[r2SCAN with semicore states] amorphous Ga-Zn mixed oxide with a molar Ga-to-Zn ratio of 1:1, O atom (bonded to 2 Ga and 1 Zn at 1.81 to 1.95 Å), defect-free, quenched sample 8 (remark: such values missed their lab check; a learned potential made the glass): ¹⁷O quadrupole coupling C_Q (eQV_zz/h) = 5.77 MHz
[HSE06-D3(BJ) on r2SCAN+rVV10 geometries] bilayer of GaSe-type Ga2SeTe (Te-Ga-Ga-Se from the bottom) on SnSe2 in AbC BaaB stacking, sites lettered from the bottom, anions in capitals, strained to a common lattice (remark: not checked against measurements; sensitive to the layer spacing, which this method didn't relax): energy relative to AbC AccA stacking = 22.41 meV per unit cell
[r²SCAN] interstitial H in non-crystalline In-W oxide of metal ratio In:W = 14:1, charge +1, as a hydroxyl whose O is bonded to In at 2.25 Å, In at 2.26 Å, In at 2.28 Å, with the next O 1.84 Å from H (remark: a learned potential made the glass; this method's wavenumbers just missed their lab check): O-H stretching vibration wavenumber without anharmonic correction = 3577 cm^-1, d(O–H) = 0.973 Å, Bader charge of H = 0.62 e
[RPBE on r2SCAN geometries] TaN in P-6m2, dissolved Ga, rich limits set by the pure elements or spontaneous vacancies, ignoring other compounds (remark: the same calculation in r2SCAN missed its lab check; may not be converged with the cell's size; this route is in doubt): activation energy for N-vacancy-mediated diffusion at equilibrium under Ta-rich conditions, referenced to the most stable site = 7.22 eV, equilibrium activation energy Q for diffusion via N vacancies in the N-rich limit, measured from its lowest-energy site = 12.89 eV
[RPBE on r2SCAN geometries] Ta in Im-3m, chromium hopping between interstitial positions (remark: not checked against measurements): transition-state solution energy of Cr, highest saddle, vs. elemental bulk Cr = 3.81 eV
[LAK on r2SCAN geometries] amorphous In-Zn mixed oxide with a molar In-to-Zn ratio of 5:1, O atom (bonded to 4 In at 2.12 to 2.24 Å), defect-free, quenched sample 5 (remark: such values missed their lab check; a learned potential made the glass): ¹⁷O quadrupole coupling C_Q (eQV_zz/h) = 2.35 MHz
[LC-ωPBE-D3(BJ)/SMD//B3LYP-D4] Ga–O bond-breaking step in the wet etching of Ga2O3 (modeled by the Ga(OH)2(H2O)-OGa(OH)2(H2O) cluster) by CH3COOH(aq), 3 further explicit waters, etchant at 1 mol/L, a path on which the metal first binds the new group (remark: this method missed its lab check; the change with temperature is unreliable; the metal has fewer neighbors than in many solids, so may react far more easily than its film; the metal may hold too few waters; ωB97M-V's barriers on metals are below measured ones; forms with a further bridge, which can be much lower, were left out): lg(k/s⁻¹) per bond from Eyring theory at 80 °C and c(etchant) = 1 mol/L = 6.0
[r2SCAN on HSE06 geometries] rutile GeO2 in P42/mnm, Ag on Ge's site, charge 0, spin 1/2, about D2h symmetry, nucleus: Ge with 6 O at 1.82 to 1.92 Å, 3.48 Å from the atom with the most spin, mean of 4 alike (remark: the isotropic part lacks core polarization): isotropic ⁷³Ge hyperfine constant = -1.51 MHz, ⁷³Ge axial hyperfine parameter b (defined by A∥ = a + 2b) = -0.38 MHz
[HSE06-D3(BJ)//r2SCAN+rVV10] Si0.5Ge0.5(100)-(2×1), with one Cl on each dimer atom, etch step Cl(g) → Cl (on the site's own Si), with the surface's Ge-Si parted (the first reaction of Cl• near the Si-Si back bond of (*Ge)(*Si)SiCl2; once the site has reacted with 1 Cl2), 1.22 nm² cell (remark: this method missed its lab check on barriers; another bond may react more easily; includes the strain of a crowded layer; one random arrangement of the alloy; semilocal DFT tends to lower or remove radicals' barriers; the etchant has already bound at the start; the saddle covers only part of the step; the saddle may be that of another motion): backward reaction barrier = 1.52 eV
[RPBE on rescaled r2SCAN geometries] Cu in Fm-3m, Mn_Cu-O_i pair, 108-site supercell, 1.90 Å apart, sharing 4 host neighbours, O beside 5 Cu (remark: not checked against measurements): binding energy of the complex (positive if association is favoured) = 0.485 eV
[PBEsol at r2SCAN's lattice] o-HfO2 in Pca21, nearest-neighbor C(O)–Mg(Hf) pair, charge +2, at a 3-fold site of O, C1 symmetry: ⟨d(C–O)⟩ over 2 O neighbors of the defect C = 1.315 Å
[r²SCAN] amorphous form of Ga2O3, O atom (of a hydroxyl; neighbours Ga at 1.98 Å (which has 5 O), Ga at 2.01 Å (5 O); H at 0.970 Å; 0.97 Å from the defect) at interstitial H (charge -1; as a hydroxyl; nearest metals Ga at 2.4 Å, Ga at 2.5 Å, Ga at 2.8 Å, Ga at 3.0 Å and Ga at 3.0 Å) (remark: such values missed their lab check; a learned potential made the glass; metals trap two of the electrons; includes a lasting rearrangement of the glass; the sign means little, as η is near 1): ¹⁷O quadrupole coupling C_Q (eQV_zz/h) = 6.89 MHz, electric-field-gradient (EFG) asymmetry η = 0.87
[PBEsol] (101) surface of α-cristobalite SiO2 with 4.9 Q³ silanols/nm², band of the symmetric C-H stretch of CH3 bonded to Si (3 modes per cell) at the reacting site before the step O-SiMe3* + AlMe2(OiPr) → O-AlMe(OiPr)* + SiMe4 (earlier: SiMe3(NMe2) binds at O-H and loses NMe2 as HNMe2), 1.6 nm² cell: mean bond length ⟨r⟩ of the stretching bonds = 1.104 Å
[r2SCAN+rVV10] Ti-doped polar orthorhombic Hf0.25Zr0.75O2 (Pca2₁) with Ti on 6.25% of cation sites, stress-free, one quasi-random Zr23Hf7Ti2O64 cell, uniform polarization reversal with oxygen crossing the cation planes, through Pbcm: mean anion–cation relative displacement = 0.704 Å, effective charge per anion over the polarisation reversal path = -2.03 e
[PBE0-D3(BJ)/SMD//B3LYP-D4] water-induced Si–O bond scission of Si(OH)3-OH in aqueous medium, 4 further explicit waters, in pure water, associative path (remark: this method missed its lab check; the change with temperature is unreliable): log10 of the per-bond transition state theory rate in s⁻¹ at 80 °C in pure H2O = -1.1, log10 of the per-bond transition state theory rate in s⁻¹ at 160 °C in pure H2O = -0.5
[LC-ωPBE-D3(BJ)/SMD//B3LYP-D4 with no outer waters] aqueous conversion of [Pb(H2PO4)2(H2O)3] (roughly square pyramidal, singlet, ligand bound by 2 phosphoryl O, protonated at phosphoryl O ×4) to [Pb(H2PO4)2(H2O)] (trigonal pyramidal, singlet, ligand bound by 2 phosphoryl O, protonated at phosphoryl O ×4), balanced by liquid water; ligand, in any protonation state: phosphate (remark: not checked against measurements): standard Gibbs free energy change at 25 °C = -13.1 kJ mol⁻¹
[RPBE//rev-vdW-DF2] reaction chd* → cyclo[CH2CHCHCHCHCH]* + H* on Ir(111) precovered with 3.1 acac per nm², 1.61 nm² cell, acac: acetylacetonate, chd: 1,3-cyclohexadiene (remark: the layer has a lower arrangement that the search missed; the layer rearranges into a higher form than its reference, and a lower one may exist; the search may have missed a lower arrangement of the layer; the reactant is unbound in this method, so this means little): energy barrier for the surface reaction from the adsorbed initial state = 2.75 eV
[PBE0-D3(BJ)//ωB97X-D3(BJ)] gas-phase oxidative addition Ir(EtCp) + HBr → IrH(EtCp)Br (remark: the same calculation in ωB97M-V missed its lab check on transition metals' reaction enthalpies; strong spin-orbit coupling is left out): H(products) − H(reactants) at 298 K = -370.6 kJ mol⁻¹
[PBEsol] Rh in Fm-3m, tungsten impurity atom on the (111) facet, unreconstructed, with the B step (close-packed, with a triangular microfacet), on the vicinal (332) surface with terraces 12.3 Å wide, one W per 8.0 Å of step (remark: the same calculation in r2SCAN+rVV10 missed its lab check): E_terrace − E_step (total energies at the most stable site of each kind, positive if the step is preferred) = 0.56 eV, change in step energy per unit length on moving W from the terrace to the step = -71 meV/Å, log10 of the step-to-terrace site occupancy ratio (most stable site of each, dilute Boltzmann estimate at 25 °C) = 9.5, log10 of the step-to-terrace site occupancy ratio (most stable site of each, dilute Boltzmann estimate at 200 °C) = 6.0, log10 of the step-to-terrace site occupancy ratio (most stable site of each, dilute Boltzmann estimate at 400 °C) = 4.2
[r2SCAN ΔSCF on HSE06 geometries] SiO2 on (001)-oriented Si with 1.5% compressive biaxial strain applied, O atom (bonded to 2 Si at 1.55 to 1.70 Å with an angle of 173°; 3.2 Å from the defect's centre; 5.7 Å into the amorphous SiO2 from the interface) at interstitial H (charge -1; 5.1 Å into the amorphous SiO2 from the interface) in a stack (remark: atoms' shifts narrowly missed their lab check; one small model of the interface): O 1s core-level shift with respect to the mean binding energy in the interior of a-SiO2 without the defect = -2.43 eV
[PBEsol on HSE06 geometries] theta-Al2O3 in C2/m, Mg(Al) defect, charge 0, spin 1/2, on the Al site with 6 O at a mean 1.93 Å, about C1 symmetry, nucleus: Al with 6 O at 1.87 to 1.96 Å, 1.96 Å from the atom with the most spin (remark: HSE06, which gave the structure, may spread the hole too far; the isotropic part lacks core polarization): a_iso(²⁷Al) = -10.2 MHz, ²⁷Al dipolar hyperfine coupling b (A_∥ = a_iso + 2b) = 0.48 MHz
[r²SCAN] NiSi in Pnma, carbon-oxygen complex with each atom occupying its own nickel vacancy in an off-centre position, MnP type structure, 96-site supercell, 2.54 Å apart, on lattice sites 2.65 Å apart, sharing 1 host neighbour, C beside 4 Si, O beside 3 Si (remark: not checked against measurements; may include binding to the vacancies beside the guests; the interaction reaches far, so further shells and periodic images may matter): binding energy of the complex (positive if association is favoured) = 1.510 eV
[RPBE on r2SCAN geometries] AlSc in Pm-3m, manganese diffusion by exchange with a vacancy, on Al's site, paired with a vacancy of Al, rich limits set by the pure elements or spontaneous vacancies, ignoring other compounds (remark: the same calculation in r2SCAN missed its lab check; the whole cell distorts, so it may depend on the cell's size; an upper bound; diffusion in real samples may be far faster): diffusion activation energy at the equilibrium vacancy concentration under Sc-rich conditions = 2.82 eV, diffusion activation energy at the equilibrium vacancy concentration under Al-rich conditions = 3.69 eV
[r2SCAN on HSE06 geometries] h-BN in P63/mmc, nearest-neighbor Mg(B)–Mg(B) pair, at the measured lattice, charge -1, spin 1/2, about C1 symmetry, nucleus: Mg with 4 N at 1.89 to 2.37 Å, part of the defect, 2.0 Å from the atom with the most spin (remark: this charge is never the stable one): ²⁵Mg quadrupolar coupling constant C_Q = -15.5 MHz, spin-up minus spin-down electron count in the atom's Voronoi cell = -0.003 electrons
[rev-vdW-DF2] gaseous Ce2(dme)3(hfac)6, from the crystal with space group P21/c, 2 formula units per primitive cell, an ordered model of a disordered crystal: permanent electric dipole moment (μ) = 6.79 D, d_avg(Ce–O) = 2.546 Å
[LAK on r2SCAN geometries] a-InGaZnO (In:Ga:Zn = 3:2:1), O atom (bonded to 2 In and 1 Ga; 3.22 Å from the defect) at interstitial H (charge +1; as a hydroxyl; nearest metals Ga at 2.4 Å, Ga at 2.6 Å, Ga at 2.6 Å, In at 2.6 Å and In at 2.9 Å) (remark: such values missed their lab check; a learned potential made the glass): ¹⁷O quadrupole coupling C_Q (eQV_zz/h) = 4.48 MHz
[r2SCAN ΔSCF] wurtzite BeO, H(i) defect, charge -1, atom: Be with 4 O at 1.58 to 1.67 Å, 3.2 Å from the defect (remark: such values missed their lab check, which had only other elements; functionals differ on Be's initial-state shifts): Be 1s initial-state CLS vs. defect-free bulk = -0.74 eV, final-state contribution to the Be 1s core-level shift relative to the perfect crystal = 0.00 eV
[HSE06] monoclinic (P21/c) Hf0.5Zr0.5O2 with Y on 6.25% of cation sites and Cl on 3.12% of anion sites, stress-free, one quasi-random Hf15Zr15Y2O62Cl2 cell (remark: not checked against measurements): ε_∞ (mean) = 4.41
[r2SCAN with HSE06 band edges] Al3InP4 in P-43m, Cu(In) defect, an ordered alloy (remark: this method missed its lab check on levels): zero-phonon line (ZPL) for hole capture at q = -2 = 1.33 eV, E_rel (h⁺ capture at q = -2) = 0.18 eV, average phonon energy ⟨ħω⟩ for hole trapping at a defect of charge -2 = 36 meV, Huang–Rhys factor S (lower bound, hole capture, q = -2) = 4.9, classical barrier for nonradiative hole capture in charge state -2 = 1.91 eV, 300 K emission peak width (FWHM) for capture of a VBM hole by the -2 charge state = 0.24 eV
[r2SCAN-D4/SMD//B3LYP-D4] aqueous cleavage of the Si-O bond of Si(OH)3-OB(OH)3⁻ (a cluster model of borosilicate glass) by HF2⁻ with NH4⁺, 3 further explicit waters, etchant at 1 mol/L, its parts already together, associative path (remark: this method missed its lab check; the change with temperature is unreliable): log10 of the per-bond transition state theory rate in s⁻¹ at 80 °C with 1 M preformed etchant complex = 5.8
[HSE06] Al7BN8 in Cm, Nb on B's site, an ordered alloy: ZPL position for electron capture by a center of charge +2 = 2.65 eV, relaxation energy E_rel (electron capture, initial charge +2) = 0.84 eV, mean phonon energy E_ph for capture of an electron by the +2 charge state = 95 meV, Huang–Rhys factor S (lower bound, electron capture, q = +2) = 8.8, classical CC-diagram barrier to nonradiative electron trapping by a defect of charge +2 = 0.98 eV, PL peak position for radiative electron capture by the +2 charge state = 1.81 eV
[HISS] diamond cubic Si, nearest-neighbor Al(Si)–Ga(Si) pair, net spin 1 μB at charge -1 and 0 μB at charge -2 (remark: the pair isn't bound at some charges; such values missed their lab check): vertical optical ionization energy, electron to the conduction band, initial charge state -2 = 0.47 eV, vertical transition energy for radiative hole capture, initial charge state -2 = 0.95 eV